Simulation summary

## Ba3 Hg10 In1 (No. 12), neutral barium vacancy (18-fold site), calculated in a cell of 28 atoms
DFT-r2SCAN results
density of electronic states g(E) within roughly 0.4 eV on either side of the Fermi level: 0.473 states/eV per atom

## Ba2Ti2Fe2As4O (Fmmm)
r2SCAN+SOC results
density of electronic states g(E) within roughly 0.4 eV on either side of the Fermi level: 0.609 states/eV per atom

## Mn1 Nb5 (No. 123)
DFT-r2SCAN results
density of electronic states g(E) within roughly 0.4 eV on either side of the Fermi level: 0.936 states/eV per atom

## Ga2 Gd1 Pd2 Si1 (No. 65)
DFT-HSE06 results
density of electronic states g(E) within roughly 0.4 eV on either side of the Fermi level: 0.231 states/eV per atom
spin polarization near the Fermi level: -3.78 %
arithmetic mean of the Voigt and Reuss shear moduli: 66.13 GPa
Hill-averaged Young's modulus: 169.2 GPa
maximum local spin moment: 7.106 Bohr magnetons
polycrystalline Poisson's ratio ν (Hill average): 0.280

## ScCoBN (P4/nmm)
DFT (LDA) results
density of electronic states g(E) within roughly 0.4 eV on either side of the Fermi level: 0.363 states/eV per atom

## Ti5GeSi2 (Ama2), neutral Ti-on-Ge antisite, 32-atom cell
r2SCAN+rVV10 results
density of electronic states g(E) within roughly 0.4 eV on either side of the Fermi level: 0.718 states/eV per atom

## Ni1 Ti2 W1 (No. 225), neutral titanium vacancy, calculated in a cell of 32 atoms
DFT-r2SCAN results
density of electronic states g(E) within roughly 0.4 eV on either side of the Fermi level: 0.801 states/eV per atom

## C1 Ga1 Hf2 (No. 160)
DFT (LDA) results
density of electronic states g(E) within roughly 0.4 eV on either side of the Fermi level: 0.351 states/eV per atom

## L12 TiIr$_3$, niobium replacing titanium, on 1 of 8 sublattice sites
vdW-DF-cx results
density of electronic states g(E) within roughly 0.4 eV on either side of the Fermi level: 0.685 states/eV per atom

## As1 Ba1 Mn2 P1 (No. 107), aluminum replacing manganese, on 1 of 10 sublattice sites
r2SCAN+rVV10 results
remark: doubtful: the cells may be in different spin or electronic states, so their differences needn't come from the stated change
density of electronic states g(E) within roughly 0.4 eV on either side of the Fermi level: 0.510 states/eV per atom

## C3 Mo1 Si2 (No. 186), neutral carbon-on-silicon antisite defect (site 1 of 2), calculated in a cell of 48 atoms
DFT-r2SCAN results
density of electronic states g(E) within roughly 0.4 eV on either side of the Fermi level: 0.291 states/eV per atom

## Ag2 Ge1 Te4 Zn1 (No. 121), iodine replacing tellurium, on 1 of 16 sublattice sites
DFT-HSE06 results
density of electronic states g(E) within roughly 0.4 eV on either side of the Fermi level: 0.108 states/eV per atom

## Nb1 Se8 Ti1 W2 (No. 187), indium replacing tungsten, 12.5% In doping
r2SCAN+rVV10 results
density of electronic states g(E) within roughly 0.4 eV on either side of the Fermi level: 0.452 states/eV per atom

## La2Ni4GaSi3 (P-4m2), neutral Si vacancy (4-fold site), 30-atom cell
AM05 results
density of electronic states g(E) within roughly 0.4 eV on either side of the Fermi level: 0.782 states/eV per atom

## Cu1 K1 Na1 S2 (No. 36)
DFT-PBEsol results
density of electronic states g(E) within roughly 0.4 eV on either side of the Fermi level: 0.380 states/eV per atom

## Al3 Mg1 Ru2 (No. 123)
r2SCAN+rVV10 results
remark: doubtful
density of electronic states g(E) within roughly 0.4 eV on either side of the Fermi level: 0.248 states/eV per atom

## PtRh2S4 (I41/amd)
DFT-HSE06 results
density of electronic states g(E) within roughly 0.4 eV on either side of the Fermi level: 0.410 states/eV per atom

## Sc5 Si3 (No. 193), yttrium replacing scandium (15-fold site), on 1 of 30 sublattice sites
DFT-PBEsol results
density of electronic states g(E) within roughly 0.4 eV on either side of the Fermi level: 0.703 states/eV per atom

## Ba1 Ni3 Zn2 (No. 191)
DFT-PBEsol results
density of electronic states g(E) within roughly 0.4 eV on either side of the Fermi level: 0.513 states/eV per atom
arithmetic mean of the Voigt and Reuss shear moduli: 49.77 GPa
Hill-averaged Young's modulus: 128.1 GPa
C11: 153.9 GPa
C12: 62.80 GPa
C13: 70.50 GPa

## K2 Nb1 O6 Sn1 (No. 225), neutral niobium vacancy, calculated in a cell of 40 atoms
mBEEF results
density of electronic states g(E) within roughly 0.4 eV on either side of the Fermi level: 0.847 states/eV per atom

## N7 Nb3 Ti4 (No. 12), neutral titanium vacancy (site 2 of 2), calculated in a cell of 42 atoms
DFT-HSE06 results
density of electronic states g(E) within roughly 0.4 eV on either side of the Fermi level: 0.261 states/eV per atom

## Ag6 Al4 Y1 (No. 187), neutral aluminum vacancy (10-fold site), calculated in a cell of 33 atoms
r2SCAN+SOC results
density of electronic states g(E) within roughly 0.4 eV on either side of the Fermi level: 0.382 states/eV per atom

## Ca1 Ge2 Mg1 Ni1 (No. 119), strontium replacing calcium, on 1 of 5 sublattice sites
WC results
density of electronic states g(E) within roughly 0.4 eV on either side of the Fermi level: 0.506 states/eV per atom

## PdNiCuIn2 (P3m1)
DFT (LDA) results
density of electronic states g(E) within roughly 0.4 eV on either side of the Fermi level: 0.472 states/eV per atom